With r2SCAN+D3(BJ), we obtain for Bi2Ba3O8 (R-3m, #166) a formation energy of -1.96 eV per atom.

Calculations on CdMg4SSe4 (Imm2) with PET-OMAD-S (machine-learned potential) yield a frequency of the lowest Γ-point optical mode (negative values denote imaginary frequencies) of 37.12 cm^-1, an average κL at 300 K of 4.772 W/(m·K) and an average lattice thermal conductivity of the isotopically pure crystal at 300 K of 4.905 W/(m·K).